Computed values

amorphous SiO2 surface with 4.1 OH groups per square nanometer, reaction (O)2SiHCl* + H2O → (O)2SiH(OH)* + HCl (co-reactant's ligand exchange; following O-H* + SiHCl3 → O-SiHCl2* + HCl and then O-H* + O-SiHCl2* → (O)2SiHCl* + HCl; the grafted Si is bonded to two O of the surface), simulation cell of area 1.45 nm²
functional: transition-state theory on HSE06-D3(BJ)//r2SCAN+rVV10 with a CCSD(T) cluster correction
remark: r2SCAN+rVV10 missed its lab check on barriers; one patch of a glass that a learned potential made; the saddle may be that of another motion
common logarithm of the reaction rate in s⁻¹ per open site under 1 Torr of reactant gas at 100 °C: -5.4
common logarithm of the reaction rate in s⁻¹ per open site under 1 Torr of reactant gas at 200 °C: -4.1
common logarithm of the reaction rate in s⁻¹ per open site under 1 Torr of reactant gas at 300 °C: -3.3
common logarithm of the reaction rate in s⁻¹ per open site under 1 Torr of reactant gas at 400 °C: -2.6
log10(kf/s⁻¹) at 100 °C starting from the adsorbed pre-reaction complex: -2.0
log10(kf/s⁻¹) at 200 °C starting from the adsorbed pre-reaction complex: 0.6